HfTi2TaSi8 in Pm, monoclinic; DFT-PBE; density of states within about 0.4 eV of the Fermi energy: 0.356 states/eV per atom